DFT results

| crystal | space group | system | functional | remark | total magnetic moment per cell [μB] | max. atomic spin moment m$_{s}$ [μB] |
|---|---|---|---|---|---|---|
| Li6GeMoO8 | P2 | F substituting for O (next to 5 Li and 1 Mo), 12.5% F | GGA-PBEsol | - | 1 | 0.768 |
| CSiO$_{4}$ | I4$_{1}$md, #109 | As replacing O (As$_{\mathrm{O}}$) (1-fold site), 1 in 16 | LDA | doubtful | 0.490 | 0.214 |
| BaI$_{2}$ | P$\bar{6}$2m, #189 | Te replacing I (Te$_{\mathrm{I}}$) (11-fold site), 16.7% Te | GGA-PBE | - | 1 | 0.806 |
| normal spinel Mg2TiO4 | Fd-3m | neutral Ti vacancy, 28-atom cell | r²SCAN | - | 0.000 | 0.000 |